Calculations on ruthenium replacing titanium (RuTi) in rutile (titanium(IV) oxide) (charge +3, spin 1/2, about Cs symmetry, nucleus: Ti with 6 O at 1.84 to 2.11 Å, 3.09 Å from the atom with the most spin, mean of 2 alike) with r2SCAN on HSE06 geometries (remark: not checked against measurements) yield a ⁴⁷Ti quadrupolar coupling constant of 14.7 MHz.